DFT results

Calculations on BaSrCd2Bi2H2 (space group P4mm) (1 + 1 superlattice) with M08-SO yield a computed band-gap energy of 2.6 eV.

Calculations on Ca$_2$Cu$_3$Ga intermetallic (space group No. 166) with r2SCAN+SOC yield a computed band-gap energy of 0.0 eV.